DFT results

r²SCAN gives MnCrVO4 (Imma) a density of 4.89 g/cm³, an energy above competing phases of 5 meV/atom and a cohesive energy of 5.66 eV/atom.
r²SCAN predicts that CuNi4O8 (R-3m) has a theoretical band gap of 0.00 eV.
r²SCAN gives Ni2BeSi2 (P3m1) a magnetic moment of 0.00 μB/atom.
GGA-PBE gives F2 O3 Si2 (Fdd2) a formation energy of -2.92 eV/atom.
TASK predicts that BaSrSnO4 (C2/m) has a theoretical excess of the least direct gap over the band gap in TASK of 0.00 eV.
r²SCAN gives Cr2Ru2C (P-3m1) a largest atomic moment of 1.03 μB, a magnetisation of 0.00 T, a size of the spin polarisation at Fermi level of 0.0 % and a lead of parallel spins over the best other order of -21 meV per magnetic atom.
G₀W₀@r²SCAN gives Li2TiSiO5 (P4/nmm) a least direct gap by G0W0 from r2SCAN of 6.77 eV and an excess of the least direct gap over the band gap by G0W0 from r2SCAN of 0.35 eV.
HSEsol gives Al2 Mg1 Sb2 Te1 (Imm2) a volume of 30.2 Å³/atom.